First-principles data

1. In8TeS2Se5 (space group P3m1), neutral Se vacancy (site 5 of 5), 48-atom cell, from the pure elements: r²SCAN+rVV10+SOC (remark: doubtful: it includes the strain energy of another functional's geometry) E_form 2.6 eV
2. Zr4SnC2Sb (space group P-6m2), neutral Zr vacancy (site 2 of 2), 32-atom cell, from the pure elements: BEEF-vdW (remark: doubtful) E_form 4.3 eV
3. MnCoP₆ (manganese cobalt phosphide) (space group C2/m), neutral antisite P on the Co sublattice, relative to the pure elements, supercell of 32 atoms: PBEsol E_form 1.8 eV
4. ordered Ga₁.₅Al₀.₅NSb (space group P1), neutral antisite Sb on the Ga sublattice (site 6 of 6), relative to the pure elements, supercell of 32 atoms: LDA (remark: doubtful: it includes the strain energy of another functional's geometry) E_form 1.7 eV
5. MoO₃ (molybdenum oxide) (space group P1), neutral vacant O site (site 3 of 12), Mo-rich environment, 32 atoms per supercell: r2SCAN E_form 1.0 eV
6. intermetallic IrZnGa₄ (space group I4/mcm), neutral vacant Zn site, relative to the pure elements, supercell of 24 atoms: TM (remark: doubtful: it includes the strain energy of another functional's geometry) E_form 1.3 eV
7. Ag5Al (space group P4/mmm), neutral Al interstitial, 24-atom cell, Ag-rich: optB86b-vdW (remark: doubtful: it includes the strain energy of another functional's geometry) E_form 2.4 eV
8. Sc₅Co₂As (scandium cobalt arsenide) (space group Fmmm), neutral vacant Sc site (9-fold site), relative to the pure elements, supercell of 32 atoms: r²SCAN+rVV10 E_form 1.6 eV